crystal; system; method; remark; initial-state O 1s binding-energy shift (relative to its element's mean in the defect-free film) [eV]; initial-state O 1s binding-energy shift (relative to the same atom without the defect) [eV]
InGaZnO4 (amorphous, quench rate = 270 K/ps); "O atom (bonded to 1 In, 1 Ga and 2 Zn; 3.10 Å from the defect) at an O vacancy (charge 0; the missing O was bonded to 2 In and 2 Zn; nearest metals In at 1.4 Å, Zn at 2.0 Å, Zn at 2.0 Å, Zn at 3.3 Å and Ga at 3.3 Å)"; r²SCAN; "not checked against measurements; a learned potential made the glass; the structure isn't a minimum in HSE06; includes a lasting rearrangement of the glass; with the core hole its sign may differ"; 0.01; -0.03